Simulation summary

ZnH4C4O4 (C2); r2SCAN; pressure coefficient of the band gap dE_g/dP: -86.0 meV/GPa; computed slope of Eg versus the natural logarithm of volume: 1.42 eV; computed change in the smallest direct energy gap per unit volumetric strain: 0.35 eV; modulus of hydrostatic compression: 16.6 GPa